Crystal, Space group, Functional, Bulk/shear modulus ratio, Longitudinal sound velocity vL [km s⁻¹], Transverse elastic wave velocity vt [km s⁻¹], vm [km s⁻¹], θD [K], Lower limit of lattice thermal conductivity [W/m·K]
C7H4FeN3O2S2, P-1, r2SCAN+rVV10, 2.59, 3.10, 1.56, 1.75, 226, 0.65